{"compound": "CaVP₂O₇", "space_group": "P-1", "method": "r²SCAN+U", "ΔEf [eV atom⁻¹]": -2.79}